Computed values

Formula	Case	Method	Remark	Segregation energy at the preferred site with respect to the substitutional position in bulk Mo (negative = exothermic) [eV]
S at the Σ3 (111)[1-10] symmetric tilt grain boundary in bcc Mo	one solute atom per 0.69 nm²	RPBE	the same calculation in r2SCAN missed its lab check	-2.00